Calculated properties

A (010) thin film of lead disulfide (PbS2) (approximately 10 Å thick, with Mn on the outermost Pb sites) was studied in GGA-PBEsol, where its nearest-neighbour separation between a substitutional atom and the host film equals 2.382 Å.

A (11-20) thin film of VWZr2C4 (approximately 8 Å thick, with Ta on the outermost Zr sites) was studied in GGA-PBEsol (remark: doubtful: the cells may differ in a second way, such as a distortion that only some of them made, so their differences needn't come from the stated change), where its nearest-neighbour separation between a substitutional atom and the host film equals 2.081 Å.

Within GGA-PBEsol, a (10-10) thin film of Ga2Ag2MgSr (approximately 12 Å thick, with Au on the outermost Ag sites) (remark: doubtful) is found to have a nearest-neighbour separation between a substitutional atom and the host film of 2.492 Å.

A (110) thin film of In5AgMg4 (approximately 9 Å thick, with Ga on the outermost In sites) was studied in GGA-PBEsol (remark: doubtful: a label or description may not fit the structure that was computed), where its nearest-neighbour separation between a substitutional atom and the host film equals 2.834 Å.

A (100) film of La5Ir2Zn5 (about 12 Å thick (on the ordered crystal's own axes), with Nd for the outermost La) was studied in GGA-PBEsol (remark: doubtful: the cells may differ in a second way, such as a distortion that only some of them made, so their differences needn't come from the stated change), where its nearest-neighbour separation between a substitutional atom and the host film equals 2.847 Å.